Simulation summary

Hf2Nb2Zn [I4/mmm], (101) surface, 9.8 Å film
functional: DFT-r2SCAN
surface energy: 2.36 J m⁻²

BaSrPd₂Te₂ [Pc, monoclinic]
functional: DFT-r2SCAN
harmonic mean of the directional hole effective masses: 0.450 m₀
enthalpy of mixing ΔH_mix from the I41md end members BaPdTe and SrPdTe: 6.764 meV/atom

Cr3Si-type Mo₃Si, Rh substituting for Si, 1 out of 8
functional: DFT-r2SCAN
substitutional energy: 1.28 eV

Li₂FeAlO₄ [Pmn2₁, orthorhombic], neutral missing O atom (site 1 of 3), simulation box of 32 atoms
functional: DFT-HSE06
remark: doubtful
calculated widest gap in the density of states around E_F: 1.262 eV

Sc₂In₃Ga₃N₈ [Cm, monoclinic], neutral missing In atom (site 2 of 3), simulation box of 32 atoms
functional: HISS
calculated widest gap in the density of states around E_F: 1.958 eV
calculated energy of the lowest unoccupied state relative to the highest occupied state: 1.958 eV
total magnetic moment per cell: 3 μ_B
largest on-site spin moment: 0.748 μ_B

Ba₆Pd₂Zn [P-31m, trigonal], (11-20) facet, 3.9 Å thick
functional: DFT-PBEsol
electronic density of states near the Fermi level (within about 0.2 eV): 1.084 states/eV per atom

ScCuSeS [Cm, monoclinic]
functional: DFT-r2SCAN
ΔE_f: -1.40 eV/atom

Mg₁₄YMn [P-6m2, hexagonal]
functional: AM05
electronic density of states near the Fermi level (within about 0.4 eV): 0.583 states/eV per atom
spin polarisation in the vicinity of the Fermi level: -16.04 %
largest on-site spin moment: 3.795 μ_B

TaMo₃Se₈ [Pm, monoclinic]
functional: rVV10
electronic density of states near the Fermi level (within about 0.4 eV): 0.361 states/eV per atom

ScHf₃N₂ [P-3m1, trigonal], neutral missing N atom (next to 4 Hf and 2 Sc), 36-atom simulation cell, with respect to the elemental phases
functional: DFT-HSE06
remark: doubtful: it includes the strain energy of another functional's geometry
E_f: 3.88 eV

ErNi₂P₂ [I4/mmm, tetragonal]
functional: DFT-PBEsol
electronic density of states near the Fermi level (within about 0.4 eV): 1.245 states/eV per atom
spin polarisation in the vicinity of the Fermi level: -70.03 %
largest on-site spin moment: 2.540 μ_B

CaTaPd₆ [P4/mmm, tetragonal], neutral H interstitial defect, 32-atom simulation cell, with respect to the elemental phases
functional: DFT-HSE06
remark: doubtful: it includes the strain energy of another functional's geometry
E_f: -0.22 eV

In3Ga3As2Sb4 [P3m1], Al substituting for In (site 1 of 3), 1 in 9
functional: DFT (LDA)
remark: doubtful: it includes the strain energy of another functional's geometry
substitutional energy: -0.30 eV

LaZnAl [Pnma, orthorhombic], (001) facet, 11.2 Å thick
functional: DFT-HSE06
electronic density of states near the Fermi level (within about 0.2 eV): 0.460 states/eV per atom

ScGaN₂ [Cm, monoclinic], (010) facet, 8.4 Å thick
functional: DFT-PBEsol
EA: 2.56 eV

BiSb₃SeTe₅ [Cm, monoclinic]
functional: r²SCAN+D4
remark: doubtful: it includes the strain energy of another functional's geometry
ΔE_f: -0.19 eV/atom